First-principles data

We ran rev-vdW-DF2 on Al(N(CH3)2)3 adsorbed on Al-terminated θ-CuAl2(001) precovered with 6.6 I per nm² (periodic surface cell of 1.83 square nanometres) and found that its r$_{max}$(Al–N), adsorbate-internal bonds is 1.80 Å and its length of the C–N bond in the adsorbed state is 1.45 Å.